{"compound": "lead diselenite", "space_group": "P2₁/c", "method": "DFT (PBEsol)", "mh* (harmonic average over directions) [m0]": 1.464}
{"compound": "KAgSeO₆", "space_group": "P312", "system": "under 12 GPa pressure", "method": "mBJ", "remark": "doubtful", "mh* (harmonic average over directions) [m0]": 3.797}
{"compound": "Sn₂SiGe₇C₁₀", "space_group": "C2", "system": "[100], [001] shear strain component = +2.25%", "method": "DFT (PBE)", "mh* (harmonic average over directions) [m0]": 0.373, "elastic strain energy [meV/atom]": 3.437, "shear stress component [GPa]": 3.804}
{"compound": "K2SbNbO6", "space_group": "Pm", "system": "+3% shear strain between [100] and [010]", "method": "r²SCAN+rVV10", "remark": "doubtful", "mh* (harmonic average over directions) [m0]": 1.264}